At the GGA-PBE level, K3TiF7 (space group P4/mbm) (remark: doubtful) shows an orientationally averaged effective hole mass (harmonic average) of 7.369 mₑ. At the GGA-PBE level, Sr2TiSnO6 (space group P4mm, #99) (+1.5% (001) biaxial strain) (remark: doubtful) shows an orientationally averaged effective hole mass (harmonic average) of 1.102 mₑ. At the GGA-PBE level, Pb2TiSnO6 (space group Pmm2, #25) (-0.75% (100) biaxial strain) shows an orientationally averaged effective hole mass (harmonic average) of 0.599 mₑ, a strain energy E_s of 1.009 meV per atom and an average of the two in-plane principal stresses (tension taken as positive) of -1.327 GPa. According to GGA-PBEsol, strontium tin oxide (space group Imma, #74) (remark: doubtful) has an orientationally averaged effective hole mass (harmonic average) of 1.651 mₑ.